gaseous Ta(OEt)4, name: tetraethoxotantalum
functional: binary-encounter-Bethe (BEB) theory on Hartree-Fock orbitals with an ωB97M-V threshold
remark: not checked against measurements; Hartree-Fock's electronic state may differ from DFT's
electron-impact ionisation rate coefficient for Maxwellian electrons at kT = 2 eV: 9.3e-16 m³/s
electron-impact ionisation rate coefficient for Maxwellian electrons at kT = 3 eV: 5.6e-15 m³/s
electron-impact ionisation rate coefficient for Maxwellian electrons at kT = 5 eV: 3.5e-14 m³/s
electron-impact ionisation rate coefficient for Maxwellian electrons at kT = 10 eV: 1.9e-13 m³/s

gaseous B(O)H, name: hydridooxoboron
functional: binary-encounter-Bethe (BEB) theory on Hartree-Fock orbitals with an ωB97M-V threshold
remark: not checked against measurements
electron-impact ionisation rate coefficient for Maxwellian electrons at kT = 2 eV: 2.1e-17 m³/s
electron-impact ionisation rate coefficient for Maxwellian electrons at kT = 3 eV: 2.8e-16 m³/s
electron-impact ionisation rate coefficient for Maxwellian electrons at kT = 5 eV: 2.7e-15 m³/s
electron-impact ionisation rate coefficient for Maxwellian electrons at kT = 10 eV: 1.8e-14 m³/s

gaseous TiO, name: titanium monoxide
functional: binary-encounter-Bethe (BEB) theory on Hartree-Fock orbitals with an ωB97M-V threshold
remark: not checked against measurements; Hartree-Fock's electronic state may differ from DFT's
electron-impact ionisation rate coefficient for Maxwellian electrons at kT = 2 eV: 9.4e-16 m³/s
electron-impact ionisation rate coefficient for Maxwellian electrons at kT = 3 eV: 4.1e-15 m³/s
electron-impact ionisation rate coefficient for Maxwellian electrons at kT = 5 eV: 1.6e-14 m³/s
electron-impact ionisation rate coefficient for Maxwellian electrons at kT = 10 eV: 5.7e-14 m³/s

gaseous BiPh, name: phenylbismuth
functional: binary-encounter-Bethe (BEB) theory on Hartree-Fock orbitals with an ωB97M-V threshold
remark: not checked against measurements
electron-impact ionisation rate coefficient for Maxwellian electrons at kT = 2 eV: 1.3e-15 m³/s
electron-impact ionisation rate coefficient for Maxwellian electrons at kT = 3 eV: 7.3e-15 m³/s
electron-impact ionisation rate coefficient for Maxwellian electrons at kT = 5 eV: 3.5e-14 m³/s
electron-impact ionisation rate coefficient for Maxwellian electrons at kT = 10 eV: 1.5e-13 m³/s

gaseous dioxane, name: 1,4-dioxane
functional: binary-encounter-Bethe (BEB) theory on Hartree-Fock orbitals with an ωB97M-V threshold
remark: not checked against measurements
electron-impact ionisation rate coefficient for Maxwellian electrons at kT = 2 eV: 1.9e-16 m³/s
electron-impact ionisation rate coefficient for Maxwellian electrons at kT = 3 eV: 1.6e-15 m³/s
electron-impact ionisation rate coefficient for Maxwellian electrons at kT = 5 eV: 1.2e-14 m³/s
electron-impact ionisation rate coefficient for Maxwellian electrons at kT = 10 eV: 7.1e-14 m³/s

gaseous ZrCl2Br, name: bromodichlorozirconium
functional: binary-encounter-Bethe (BEB) theory on Hartree-Fock orbitals with an ωB97M-V threshold
remark: not checked against measurements; Hartree-Fock's electronic state may differ from DFT's
electron-impact ionisation rate coefficient for Maxwellian electrons at kT = 2 eV: 4.1e-16 m³/s
electron-impact ionisation rate coefficient for Maxwellian electrons at kT = 3 eV: 3.2e-15 m³/s
electron-impact ionisation rate coefficient for Maxwellian electrons at kT = 5 eV: 2.1e-14 m³/s
electron-impact ionisation rate coefficient for Maxwellian electrons at kT = 10 eV: 1e-13 m³/s

gaseous CuCl(CNMe), name: chloro(methyl isocyanide)copper
functional: binary-encounter-Bethe (BEB) theory on Hartree-Fock orbitals with an ωB97M-V threshold
remark: not checked against measurements; its ionization threshold is unsure; Hartree-Fock's electronic state may differ from DFT's
electron-impact ionisation rate coefficient for Maxwellian electrons at kT = 2 eV: 4.6e-16 m³/s
electron-impact ionisation rate coefficient for Maxwellian electrons at kT = 3 eV: 3e-15 m³/s
electron-impact ionisation rate coefficient for Maxwellian electrons at kT = 5 eV: 1.7e-14 m³/s
electron-impact ionisation rate coefficient for Maxwellian electrons at kT = 10 eV: 8e-14 m³/s

gaseous Ta(NtBu)Br3, name: tribromo(tert-butylimido)tantalum
functional: binary-encounter-Bethe (BEB) theory on Hartree-Fock orbitals with an ωB97M-V threshold
remark: not checked against measurements; Hartree-Fock's electronic state may differ from DFT's
electron-impact ionisation rate coefficient for Maxwellian electrons at kT = 2 eV: 6.3e-16 m³/s
electron-impact ionisation rate coefficient for Maxwellian electrons at kT = 3 eV: 5.4e-15 m³/s
electron-impact ionisation rate coefficient for Maxwellian electrons at kT = 5 eV: 3.7e-14 m³/s
electron-impact ionisation rate coefficient for Maxwellian electrons at kT = 10 eV: 1.9e-13 m³/s

gaseous SbO2Cl, name: chlorodioxoantimony
functional: binary-encounter-Bethe (BEB) theory on Hartree-Fock orbitals with an ωB97M-V threshold
remark: not checked against measurements
electron-impact ionisation rate coefficient for Maxwellian electrons at kT = 2 eV: 8e-17 m³/s
electron-impact ionisation rate coefficient for Maxwellian electrons at kT = 3 eV: 9.5e-16 m³/s
electron-impact ionisation rate coefficient for Maxwellian electrons at kT = 5 eV: 8.2e-15 m³/s
electron-impact ionisation rate coefficient for Maxwellian electrons at kT = 10 eV: 5.1e-14 m³/s

gaseous PtCl(CO)2, name: dicarbonylchloroplatinum
functional: binary-encounter-Bethe (BEB) theory on Hartree-Fock orbitals with an ωB97M-V threshold
remark: not checked against measurements; Hartree-Fock's electronic state may differ from DFT's
electron-impact ionisation rate coefficient for Maxwellian electrons at kT = 2 eV: 2.9e-16 m³/s
electron-impact ionisation rate coefficient for Maxwellian electrons at kT = 3 eV: 2.4e-15 m³/s
electron-impact ionisation rate coefficient for Maxwellian electrons at kT = 5 eV: 1.6e-14 m³/s
electron-impact ionisation rate coefficient for Maxwellian electrons at kT = 10 eV: 8.3e-14 m³/s

gaseous Ga(OMe)2, name: dimethoxogallium
functional: binary-encounter-Bethe (BEB) theory on Hartree-Fock orbitals with an ωB97M-V threshold
remark: not checked against measurements
electron-impact ionisation rate coefficient for Maxwellian electrons at kT = 2 eV: 2.6e-16 m³/s
electron-impact ionisation rate coefficient for Maxwellian electrons at kT = 3 eV: 2e-15 m³/s
electron-impact ionisation rate coefficient for Maxwellian electrons at kT = 5 eV: 1.3e-14 m³/s
electron-impact ionisation rate coefficient for Maxwellian electrons at kT = 10 eV: 7e-14 m³/s

gaseous Ru(C2H4), name: (ethylene)ruthenium
functional: binary-encounter-Bethe (BEB) theory on Hartree-Fock orbitals with an ωB97M-V threshold
remark: not checked against measurements; Hartree-Fock's electronic state may differ from DFT's
electron-impact ionisation rate coefficient for Maxwellian electrons at kT = 2 eV: 1.3e-15 m³/s
electron-impact ionisation rate coefficient for Maxwellian electrons at kT = 3 eV: 6.6e-15 m³/s
electron-impact ionisation rate coefficient for Maxwellian electrons at kT = 5 eV: 2.9e-14 m³/s
electron-impact ionisation rate coefficient for Maxwellian electrons at kT = 10 eV: 1.1e-13 m³/s

gaseous Al(NEt2), name: (diethylamido)aluminium
functional: binary-encounter-Bethe (BEB) theory on Hartree-Fock orbitals with an ωB97M-V threshold
remark: not checked against measurements
electron-impact ionisation rate coefficient for Maxwellian electrons at kT = 2 eV: 1e-15 m³/s
electron-impact ionisation rate coefficient for Maxwellian electrons at kT = 3 eV: 5.7e-15 m³/s
electron-impact ionisation rate coefficient for Maxwellian electrons at kT = 5 eV: 2.9e-14 m³/s
electron-impact ionisation rate coefficient for Maxwellian electrons at kT = 10 eV: 1.3e-13 m³/s

gaseous [CuF]2, name: copper monofluoride dimer
functional: binary-encounter-Bethe (BEB) theory on Hartree-Fock orbitals with an ωB97M-V threshold
remark: not checked against measurements; its ionization threshold is unsure; Hartree-Fock's electronic state may differ from DFT's
electron-impact ionisation rate coefficient for Maxwellian electrons at kT = 2 eV: 8.4e-17 m³/s
electron-impact ionisation rate coefficient for Maxwellian electrons at kT = 3 eV: 7.7e-16 m³/s
electron-impact ionisation rate coefficient for Maxwellian electrons at kT = 5 eV: 6e-15 m³/s
electron-impact ionisation rate coefficient for Maxwellian electrons at kT = 10 eV: 3.8e-14 m³/s

gaseous WF3(OH), name: trifluoro(hydroxo)tungsten
functional: binary-encounter-Bethe (BEB) theory on Hartree-Fock orbitals with an ωB97M-V threshold
remark: not checked against measurements; Hartree-Fock's electronic state may differ from DFT's
electron-impact ionisation rate coefficient for Maxwellian electrons at kT = 2 eV: 1.6e-16 m³/s
electron-impact ionisation rate coefficient for Maxwellian electrons at kT = 3 eV: 1.2e-15 m³/s
electron-impact ionisation rate coefficient for Maxwellian electrons at kT = 5 eV: 7.3e-15 m³/s
electron-impact ionisation rate coefficient for Maxwellian electrons at kT = 10 eV: 4.3e-14 m³/s

gaseous As(tBu), name: (tert-butyl)arsenic
functional: binary-encounter-Bethe (BEB) theory on Hartree-Fock orbitals with an ωB97M-V threshold
remark: not checked against measurements
electron-impact ionisation rate coefficient for Maxwellian electrons at kT = 2 eV: 7.4e-16 m³/s
electron-impact ionisation rate coefficient for Maxwellian electrons at kT = 3 eV: 4.6e-15 m³/s
electron-impact ionisation rate coefficient for Maxwellian electrons at kT = 5 eV: 2.5e-14 m³/s
electron-impact ionisation rate coefficient for Maxwellian electrons at kT = 10 eV: 1.1e-13 m³/s

gaseous SiMe3(OtBu), name: (tert-butoxy)trimethylsilane
functional: binary-encounter-Bethe (BEB) theory on Hartree-Fock orbitals with an ωB97M-V threshold
remark: not checked against measurements
electron-impact ionisation rate coefficient for Maxwellian electrons at kT = 2 eV: 3.2e-16 m³/s
electron-impact ionisation rate coefficient for Maxwellian electrons at kT = 3 eV: 3.2e-15 m³/s
electron-impact ionisation rate coefficient for Maxwellian electrons at kT = 5 eV: 2.4e-14 m³/s
electron-impact ionisation rate coefficient for Maxwellian electrons at kT = 10 eV: 1.4e-13 m³/s

gaseous ZrCl2(NEt2), name: dichloro(diethylamido)zirconium
functional: binary-encounter-Bethe (BEB) theory on Hartree-Fock orbitals with an ωB97M-V threshold
remark: not checked against measurements; Hartree-Fock's electronic state may differ from DFT's
electron-impact ionisation rate coefficient for Maxwellian electrons at kT = 2 eV: 8.2e-16 m³/s
electron-impact ionisation rate coefficient for Maxwellian electrons at kT = 3 eV: 5.2e-15 m³/s
electron-impact ionisation rate coefficient for Maxwellian electrons at kT = 5 eV: 3.1e-14 m³/s
electron-impact ionisation rate coefficient for Maxwellian electrons at kT = 10 eV: 1.6e-13 m³/s

gaseous CrI3, name: chromium triiodide
functional: binary-encounter-Bethe (BEB) theory on Hartree-Fock orbitals with an ωB97M-V threshold
remark: not checked against measurements; its ionization threshold is unsure; Hartree-Fock's electronic state may differ from DFT's
electron-impact ionisation rate coefficient for Maxwellian electrons at kT = 2 eV: 9.8e-16 m³/s
electron-impact ionisation rate coefficient for Maxwellian electrons at kT = 3 eV: 6.9e-15 m³/s
electron-impact ionisation rate coefficient for Maxwellian electrons at kT = 5 eV: 3.8e-14 m³/s
electron-impact ionisation rate coefficient for Maxwellian electrons at kT = 10 eV: 1.6e-13 m³/s

gaseous Cr(CO)4, name: tetracarbonylchromium
functional: binary-encounter-Bethe (BEB) theory on Hartree-Fock orbitals with an ωB97M-V threshold
remark: not checked against measurements; Hartree-Fock's electronic state may differ from DFT's
electron-impact ionisation rate coefficient for Maxwellian electrons at kT = 2 eV: 4.1e-16 m³/s
electron-impact ionisation rate coefficient for Maxwellian electrons at kT = 3 eV: 2.5e-15 m³/s
electron-impact ionisation rate coefficient for Maxwellian electrons at kT = 5 eV: 1.4e-14 m³/s
electron-impact ionisation rate coefficient for Maxwellian electrons at kT = 10 eV: 7.7e-14 m³/s

gaseous AlBr3(py), name: tribromo(pyridine)aluminium
functional: binary-encounter-Bethe (BEB) theory on Hartree-Fock orbitals with an ωB97M-V threshold
remark: not checked against measurements
electron-impact ionisation rate coefficient for Maxwellian electrons at kT = 2 eV: 7.5e-16 m³/s
electron-impact ionisation rate coefficient for Maxwellian electrons at kT = 3 eV: 6.2e-15 m³/s
electron-impact ionisation rate coefficient for Maxwellian electrons at kT = 5 eV: 3.9e-14 m³/s
electron-impact ionisation rate coefficient for Maxwellian electrons at kT = 10 eV: 1.9e-13 m³/s

gaseous HfCl3(Me-amd), name: trichloro(N,N'-dimethylacetamidinato)hafnium
functional: binary-encounter-Bethe (BEB) theory on Hartree-Fock orbitals with an ωB97M-V threshold
remark: not checked against measurements; Hartree-Fock's electronic state may differ from DFT's
electron-impact ionisation rate coefficient for Maxwellian electrons at kT = 2 eV: 5e-16 m³/s
electron-impact ionisation rate coefficient for Maxwellian electrons at kT = 3 eV: 4.4e-15 m³/s
electron-impact ionisation rate coefficient for Maxwellian electrons at kT = 5 eV: 3.1e-14 m³/s
electron-impact ionisation rate coefficient for Maxwellian electrons at kT = 10 eV: 1.7e-13 m³/s

gaseous HOF, name: hypofluorous acid
functional: binary-encounter-Bethe (BEB) theory on Hartree-Fock orbitals with an ωB97M-V threshold
remark: not checked against measurements
electron-impact ionisation rate coefficient for Maxwellian electrons at kT = 2 eV: 1.2e-17 m³/s
electron-impact ionisation rate coefficient for Maxwellian electrons at kT = 3 eV: 1.6e-16 m³/s
electron-impact ionisation rate coefficient for Maxwellian electrons at kT = 5 eV: 1.6e-15 m³/s
electron-impact ionisation rate coefficient for Maxwellian electrons at kT = 10 eV: 1.2e-14 m³/s

gaseous IrOF2, name: difluorooxoiridium
functional: binary-encounter-Bethe (BEB) theory on Hartree-Fock orbitals with an ωB97M-V threshold
remark: not checked against measurements; Hartree-Fock's electronic state may differ from DFT's
electron-impact ionisation rate coefficient for Maxwellian electrons at kT = 2 eV: 4.9e-17 m³/s
electron-impact ionisation rate coefficient for Maxwellian electrons at kT = 3 eV: 5.5e-16 m³/s
electron-impact ionisation rate coefficient for Maxwellian electrons at kT = 5 eV: 4.9e-15 m³/s
electron-impact ionisation rate coefficient for Maxwellian electrons at kT = 10 eV: 3.4e-14 m³/s